Computed values

Cu₂BeO₄ (space group I4₁/amd, #141) / r2SCAN+U / mean atomic volume: 9.4 Å³/atom
rock-salt hafnium(III) nitride / DFT-r2SCAN / calculated density: 13.82 g cm⁻³ / formation energy ΔEcp relative to the most competing phases: 37 meV per atom / cohesive energy Ec: 7.52 eV/atom / N(EF): 0.30 per eV per atom; vs experiment: density 13.9 g/cm³ (cubic), cohesive energy 8.03 eV per atom (NaCl type)
Be₂Si₃O₈ (space group C2, #5) / DFT-r2SCAN / E_form: -2.97 eV/atom
CsRbMgHg2Te4 (space group Ima2) / r2SCAN+rVV10 with the gap of HSE06, with independent particles / Im(ñ) of the film at 248 nm: 1.98 / 248 nm refractive index (RI) of the film: 2.49
Ni3CuZn4 (space group I4/mmm) / DFT-r2SCAN / E_form: -0.21 eV/atom
IrBO₃ (space group R-3c, #167), temperature: 300 / DFT-r2SCAN / c-axis phonon thermal conductivity κph at room temperature (Boltzmann transport equation, r²SCAN meta-GGA): 68.92 W m-1 K-1
wurtz-stannite Li₂CdSnS₄, no spin / r2SCAN+rVV10 / shear elastic modulus: 16 GPa / Young's modulus E: 42.5 GPa
Na₂Pt₃P (space group R-3m, #166) / DFT-r2SCAN / α²F-weighted log-average phonon energy from r2SCAN: 13.2 meV / r2SCAN London penetration depth λL in the clean limit: 45 nm / clean-limit coherence length: 1863 nm / λ⟨ω²⟩ (r2SCAN): 130 meV²
TmCuO₂ (space group R-3m, #166) / r2SCAN+U / shear elastic modulus: 40 GPa / Young's modulus E: 109 GPa
TiTaWRe (space group F-43m, #216) / DFT-r2SCAN / shear elastic modulus: 76 GPa / Young's modulus E: 207 GPa
Bi₈TiF₆ (space group P2₁/m, #11) / DFT-HSE06 / theoretical band gap: 1.21 eV
HgSnSe2 (space group P3m1) / r2SCAN+rVV10 / calculated density: 6.99 g cm⁻³ / formation energy ΔEcp relative to the most competing phases: 61 meV per atom / cohesive energy Ec: 2.69 eV/atom
Ca₆ZrO₈ (space group Fm-3m, #225) / DFT-r2SCAN / lattice contribution to the thermal conductivity at room temperature, maximized over direction (Boltzmann equation, r2SCAN functional): 7.47 W m-1 K-1
Li₃GaH (space group Pm-3m, #221), spin-orbit: if heavy / DFT-r2SCAN / electrical resistivity of a square nanowire 8 nm wide at room temperature (r2SCAN, with any SOC correction): 27.0 μΩ-cm
Sm₇Mo₇O₃₀ (space group R-3, #148) / r2SCAN+U, at 300 K with vibrations / r2SCAN+U volume at room temperature including vibrational effects: 12.53 Å³/atom
Ag₂ZnO₂ (space group P4₁2₁2, #92) / DFT-r2SCAN / shear elastic modulus: 28 GPa / Young's modulus E: 76 GPa